formula; system; functional; remark; stable charge across the gap of amorphous InGaZnO4 [e]
O vacancy with 2 added F near the a-SiO₂/a-InGaZnO₄ interface (model 2); 0.4 Å into the a-SiO₂ from interface 1; DFT-r2SCAN; "one site in one model; shallow levels aren't counted"; 0.00